We ran GGA-PBE on InGa3O6 (Cm) (+4.5% biaxial strain in the (010) plane) and found that its longest Ga–neighbour distance in the first coordination sphere is 2.284 Å and its perpendicular strain ε_⊥ along the (010) normal is -2.225 %.
We ran GGA-PBE on δ′-LiAl3 (Pm-3m) (+2.25% shear strain between [001] and [110]) and found that its mean nearest-neighbor separation is 2.827 Å, its shortest Al–neighbor distance in the first coordination shell is 2.827 Å and its longest Al–neighbour distance in the first coordination sphere is 2.872 Å.
We ran rev-vdW-DF2 on Cs2NaYF6 (Fm-3m, cubic) and found that its calculated energy band gap is 7.7 eV.
We ran GGA-PBE on InGa2AlO6 (R3) (-0.5% biaxial strain in the (0001) plane) and found that its unit cell dimension a is 5.118 Å, its c-axis lattice parameter is 13.70 Å, its D_calc is 6.048 g/cc, its mean nearest-neighbor separation is 1.948 Å, its shortest In–neighbor distance in the first coordination shell is 2.097 Å and its longest In–neighbour distance in the first coordination sphere is 2.288 Å.